{"formula": "IrS4", "sg": "P2_1/c", "xc": "r2SCAN+rVV10", "average Bader volume of Ir [Å3]": 15.3, "average Bader volume of S [Å3]": 19.5}
{"formula": "Ba3PtGa2", "sg": "C2/c", "xc": "r2SCAN", "DOS at E_F [per eV per atom]": 0.44}
{"formula": "Gd3BiRh4O14", "sg": "R-3m", "case": "155Gd Mössbauer spectrum", "xc": "r2SCAN", "gadolinium isomer shift δ_IS (rel. to source in SmPd3 matrix) [mm/s]": 0.51, "eQV_zz(Gd) [mm/s]": -10.11, "electric field gradient V_zz at Gd [×10²¹ V/m²]": -23.0, "EFG asymmetry (Gd)": 0.12}
{"formula": "Sb3NS3", "sg": "P63/m", "xc": "r2SCAN+rVV10", "N quadrupolar coupling constant C_Q (absolute value) [MHz]": 2.65, "highest pure quadrupole resonance frequency of nitrogen [MHz]": 1.98, "electric field gradient V_zz at S [×10²¹ V/m²]": -6.72, "EFG asymmetry (S)": 0.57, "S quadrupolar coupling constant C_Q (absolute value) [MHz]": 11.3, "highest pure quadrupole resonance frequency of sulfur [MHz]": 5.93}